Crystal  Symmetry  Method  Result
⅓ Br + ⅓ CN + ⅓ F on Si(111) at −2% strain  -  VASP (PBE)  reaction energy for surface grafting -0.488 eV per site; ionisation potential 6.85 eV; electron affinity χ 6.49 eV
SnS co-doped with 10^19.95 cm⁻³ Na and 10^19.6 cm⁻³ Sb and grown at 375 °C with an anion share of 1  -  VASP (PBEsol with hybrid band edges)  log10 of the p-type carrier density in 1/cm³ 19.69; acceptor energy level 0.00140 eV; log10 concentration at the solubility limit (at./cm³) 20.05; dopant chemical potential relative to saturation -0.0451 eV
molybdenum germanide Mo₉Ge  P4/nmm, tetragonal  DFT (r2SCAN)  volumetric mass density 10.01 g/cm³; energy relative to competing phases 53 meV per atom; crystal binding energy relative to isolated atoms 5.46 eV per atom; electronic DOS g(EF) 0.39 per eV per atom
KNi2As2  I4/mmm  DFT (r2SCAN)  average volume per atom 20 Å^3/atom